Simulation summary

InPt7 [No. 225]
functional: HSE
mean atomic volume: 15.6 Å³/atom

2H-MoTe2
functional: r2SCAN0
calculated energy band gap: 1.92 eV
measured: band gap = 1.0 eV (2H)

Cs2Cu2HfSe4 [C222]
functional: PET-OMat-S (machine-learned potential)
mean atomic volume: 29.4 Å³/atom

Hf2V2O7 [No. 12]
functional: MS0
total magnetic moment per atom: 0.36 μB/atom

HgCdMgS3 [No. 21]
functional: rMS-RPBEl
hole effective mass (harmonic mean over directions): 0.472 m_0
total energy with respect to the Imm2-ordered phase: 0.682 meV atom⁻¹

ZnPb4S5 [No. 166]
functional: GGA-PBEsol
mean atomic volume: 23.5 Å³/atom

TaZrYO6 [No. 163]
functional: GGA-PBEsol
bulk elastic modulus: 158 GPa

Mo2PbCaO8 [No. 82]
functional: GGA-PBEsol
electron band mass: 2.03 m_0

SnCo7 [No. 225]
functional: r²SCAN
mean atomic volume: 12.1 Å³/atom

SrIr2Si2 [I4/mmm]
functional: GGA-PBEsol
average DOS within approximately ±0.2 eV of the Fermi level: 0.277 states/eV per atom
polycrystalline shear modulus in the Voigt-Reuss-Hill approximation: 93.76 GPa
modulus of elasticity (Hill average): 225.6 GPa
elastic stiffness c11: 287.3 GPa
elastic stiffness c12: 109.5 GPa
elastic stiffness c13: 63.94 GPa

Sn2MgSb2 [No. 166], on the lattice of MgSn2As2
functional: r²SCAN
elastic stiffness c33: 117.4 GPa
elastic stiffness c44: 62.58 GPa
νH: 0.311
longitudinal sound velocity vl (polycrystalline): 4.597 km s⁻¹
transverse wave speed cT in a polycrystalline solid: 2.409 km s⁻¹
Debye temperature ΘD from the average sound velocity: 277.6 K

GeO [No. 64]
functional: DFT-LDA
hole effective mass (harmonic mean over directions): 1.151 m_0